Calculated properties

According to optB88-vdW, a film, in (11-20) orientation, of Ni2PdPt (about 8 Å thick) has a density of states within about 0.2 eV of the Fermi energy of 1.621 states/eV per atom, an electron spin polarization in an energy window around E_F of -65.57 % and a largest local magnetic moment (spin contribution) of 0.902 Bohr magnetons.
According to DFT-HSE06, the (001) surface of TeSe in P212121 (11.0 Å film) (remark: doubtful) has a density of states within about 0.2 eV of the Fermi energy of 0.207 states/eV per atom.
According to DFT-PBEsol, the Ni2PdCo(11-20) surface in P-6m2, No. 187 (7.7 Å film) has a density of states within about 0.2 eV of the Fermi energy of 1.366 states/eV per atom, an electron spin polarization in an energy window around E_F of -73.25 % and a largest local magnetic moment (spin contribution) of 1.996 Bohr magnetons.
At the DFT-HSE06 level, L21 InAu2Y shows a density of states within about 0.2 eV of the Fermi energy of 0.347 states/eV per atom and an average v_F of 9.831 10⁵ m/s.
At the DFT-r2SCAN level, the HgGd(110) surface in Pm-3m, No. 221 (10.4 Å film) shows a density of states within about 0.2 eV of the Fermi energy of 0.893 states/eV per atom, an electron spin polarization in an energy window around E_F of 15.90 % and a largest local magnetic moment (spin contribution) of 7.500 Bohr magnetons.
According to DFT-PBEsol, the (110) surface of ZrCo2Al in Fm-3m (8.5 Å film) has a density of states within about 0.2 eV of the Fermi energy of 0.761 states/eV per atom and a largest local magnetic moment (spin contribution) of 0.000 Bohr magnetons.
According to EV93, La2Rh2Pd in P4/mbm has a density of states within about 0.2 eV of the Fermi energy of 0.471 states/eV per atom.
According to r²SCAN+rVV10+SOC, the RuTi3(010) surface in Cmcm, No. 63 (4.4 Å film) has a density of states within about 0.2 eV of the Fermi energy of 1.254 states/eV per atom.